Computed values

Crystal; Space group; System; Method; Remark; Conduction-band effective mass [m_e]
Ge3Si3N8; Pm; +3% shear strain between [100] and [010]; DFT (PBE); -; 0.40
MgGeN2; P2_1/c, monoclinic; -; revTPSS; -; 0.24
PbSi5N8; I-4, tetragonal; -; GFN1-xTB (tight binding); -; 0.94
PbRbI2Br; Pmmm, orthorhombic; under 3 GPa; revTPSS; doubtful; 0.23
AuSbAsBr; R3m, rhombohedral; -; PBE+D3(BJ); -; 0.39
Lu3NbO7; Cmmm; -; DFT (PBE); doubtful; 0.91
Mg4EuSrSb4; P2/m, monoclinic; -; PBEsol+U; doubtful; 0.27
SnGeSi2O8; Imm2; -; rSCAN; -; 0.33
Ga7P4As2Sb; Cm, monoclinic; -; DFT (PBE); doubtful; 0.07
Ga4Cl7; R-3m, rhombohedral; under 2 GPa; DFT (PBEsol); -; 0.54
BiNbLi2O6; R3, rhombohedral; -1.5% equibiaxial strain in (0001); DFT (PBE); -; 0.65
ordered Ga0.5Al0.5P; Cm, monoclinic; under uniaxial strain of -1.2% in the [010] direction; mBJ; doubtful: the k-points may have missed a band edge, or a crossing of bands; 0.38
ordered Hf0.25Zr0.75O2; Pmm2, orthorhombic; +2.4% equibiaxial strain in (100), other strain components zero; DFT (PBEsol); -; 0.82
GeSi7C8; P3m1; +1.5% uniaxial strain along [0001], other dimensions held; DFT (PBE); -; 0.36
CuPbOF; P4/nmm, tetragonal; -; revPBE; -; 0.46
LuLaMgO4; I4mm, tetragonal; under 6 GPa; DFT (PBEsol); -; 0.52